Simulation summary

Within PET-MAD-S 1.6 (machine-learned potential), Bi substituting for V in V3Ni (Pm-3n) (1 in 24) is found to have a substitution energy of 1.60 eV.

Within PBEsol, a W-for-Ta substitution in TaO2F (tantalum dioxide fluoride) (No. 46) (1-in-8 replacement) is found to have an a-axis length of 5.607 Å, a b of 5.622 Å, a unit cell dimension c of 7.670 Å, an average nearest-neighbor distance at the 6-coordinate dopant site of 1.940 Å and an atomic volume change ΔΩ/Ω_0 of -0.529 %.

Sr2CaGa2P4 (No. 1) was studied in HSE06, where its E_f equals -0.98 eV per atom.

The (100) facet of VCoNi2Si5 (No. 44) (5.7 Å thick film) was studied in LDA, where its D(E) averaged from about 0.2 eV below to about 0.2 eV above E_F equals 0.506 states/eV per atom.